Crystal; Space group; Case; Theory; Result
SnIn2; No. 225; -; optB86b-vdW; atomic volume 31.0 Å^3/atom
BiAlPd4Y4; No. 83; -3% [100] uniaxial strain; MACE-MPA-0 (machine-learned potential); "total energy per atom referenced to zero strain 3.272 meV atom⁻¹; uniaxial normal stress (compression negative) -1.532 GPa"
Ge2SiN4; Pm; +2.4% shear strain between [001] and [010]; HSE06@PBE; calculated E_g^dir 4.388 eV
BiAgO2; No. 166; (0001) in-plane biaxial strain of +0.5%; PBE; atomic volume 19.1 Å^3/atom